{"formula": "ordered Ge0.125Si0.875", "sg": "#215", "xc": "HSE06", "E (HSE06) [GPa]": 164, "G-modulus [GPa]": 67.5, "HSE06 bulk modulus [GPa]": 95, "Poisson ratio of the polycrystal": 0.212}